Calculated properties

Task: estimate the r2SCAN+rVV10 result for a slab model of the orthorhombic Pca21 Hf0.5Zr0.5O2 (110) surface (free-standing, 8 cation layers) ([001] polar axis, Hf and Zr on alternating atomic planes, H2O adsorbed on both surfaces at 1 per 37 Å² each) (remark: not checked against measurements).
Answer: mean cation Bader charge in cation layer 1 (counted from the surface, mean of both faces) 2.65 e, mean cation Bader charge in cation layer 2 (counted from the surface, mean of both faces) 2.67 e, mean cation Bader charge in cation layer 3 (counted from the surface, mean of both faces) 2.67 e and mean cation Bader charge in cation layer 4 (counted from the surface, mean of both faces) 2.67 e

Q: What does HSE give for Zn-site Al with added H close to the a-Al2O3/a-InGaZn4O7 interface (0.1 angstroms inside the InGaZn4O7 (amorphous) from interface 1) (remark: one site in one model; one charge is only metastable; the glass itself may hold the carrier; the passivant doesn't stay bonded at the defect; its depth differs with its charge; this method missed its lab check)?
A: The transition level above valence band of amorphous InGaZn4O7 (+2/0) is 3.24 eV.